Computed values

Calculations on I adatom on Si-terminated CoSi₂(111) with rev-vdW-DF2 yield a closest I(ads)–Co(surf) contact of 2.67 Å and a closest I(ads)–Si(surf) contact of 2.74 Å. With rev-vdW-DF2, we obtain for EtI adsorbed on bare Co(0001) (intact molecule, surface coverage 1.19 nm^-2) (remark: at best metastable, as a reacted form is lower in r2SCAN+rVV10) a shortest bond length between an I atom of the adsorbate and an Co atom of the surface of 2.61 Å.